First-principles data

Compound & Symmetry & Case & Theory & Result \\
\hline
tetragonal Ti$_{2}$NbN$_{3}$ & I4/mmm, no. 139 & - & PET-OMAD-S (machine-learned potential) & frequency of the lowest Γ-point optical mode (negative values denote imaginary frequencies) -110.8 cm-1 \\
trigonal Cu$_{2}$InScO$_{4}$ & P$\bar{3}$m1, no. 164 & - & MACE-MPA-0 (machine-learned potential) & frequency of the lowest Γ-point optical mode (negative values denote imaginary frequencies) 36.11 cm-1 \\
orthorhombic ordered Mg$_{0.25}$Zn$_{0.5}$Hg$_{0.25}$Se & Pmm2, no. 25 & -0.5% equibiaxial strain in (001) & MACE-MPA-0 (machine-learned potential) & frequency of the lowest Γ-point optical mode (negative values denote imaginary frequencies) 28.63 cm-1 \\
orthorhombic Ag$_{2}$CdTl & Pmm2, no. 25 & - & PET-MAD-S 1.6 (machine-learned potential) & frequency of the lowest Γ-point optical mode (negative values denote imaginary frequencies) 45.29 cm-1 \\
HgGa2S4 & P-42m & - & PBE & frequency of the lowest Γ-point optical mode (negative values denote imaginary frequencies) 46.62 cm-1 \\
orthorhombic Al$_{3}$AsSb$_{2}$ & Imm2, no. 44 & - & PBE & frequency of the lowest Γ-point optical mode (negative values denote imaginary frequencies) 67.24 cm-1 \\
SnSi3C4 & P3m1 & +0.75% biaxial strain in the (0001) plane & PBE & frequency of the lowest Γ-point optical mode (negative values denote imaginary frequencies) 115.5 cm-1; mean electronic dielectric constant ε$_{∞}$ 7.839 \\
monoclinic CSi$_{3}$O$_{8}$ & C2/m, no. 12 & - & r2SCAN & frequency of the lowest Γ-point optical mode (negative values denote imaginary frequencies) -460.4 cm-1; mean electronic dielectric constant ε$_{∞}$ 3.945; mean long-wavelength refractive index 1.986 \\
rhombohedral V$_{3}$NiSi$_{4}$ & R3, no. 146 & - & PET-OMat-S (machine-learned potential) & frequency of the lowest Γ-point optical mode (negative values denote imaginary frequencies) 153.8 cm-1 \\
rhombohedral ordered Cd$_{0.8}$Hg$_{0.2}$Te & R3m, no. 160 & - & PET-OMat-S (machine-learned potential) & frequency of the lowest Γ-point optical mode (negative values denote imaginary frequencies) 18.17 cm-1 \\
Pt3Cd3In2 & Pmm2 & - & MACE-MPA-0 (machine-learned potential) & frequency of the lowest Γ-point optical mode (negative values denote imaginary frequencies) 11.95 cm-1 \\
chalcopyrite lithium indium telluride & - & ε$_{biax}$ = +4.5% in the (001) plane, all other strains zero & PBEsol & frequency of the lowest Γ-point optical mode (negative values denote imaginary frequencies) 37.97 cm-1 \\